Computed values

gas-phase reaction Hf(OiPr)4 → HfH(OiPr)3 + Me2CO / r²SCAN-D4//PBE0-D3(BJ) (remark: not checked against measurements) / reaction enthalpy ΔHr at T = 298 K 209.4 kJ mol⁻¹
Nb (Im-3m, #229), Bi substituting for Nb at the (112) coherent twin boundary, laterally displaced from the ideal structure / RPBE on r²SCAN geometries (remark: not checked against measurements; the reference site may not be converged) / segregation energy at the site closest to the fault plane (negative = bound) -0.047 eV
amorphous InGaZnO4 (cooled at 3 K/ps), In atom (bonded to 5 O at 2.07 to 2.21 Å), defect-free, quenched sample 5 / HSE06 on r²SCAN geometries (remark: such values missed their lab check, which had only other elements; a learned potential made the glass) / C_Q(¹¹⁵In) 290 MHz
gas-phase dissociative ionization e⁻ + MeSH → SMe + H⁺ + 2 e⁻, parent molecule: methanethiol / ωB97M-V//ωB97X-D3(BJ) (remark: not checked against measurements) / 0 K thermochemical limit for the reaction 17.11 eV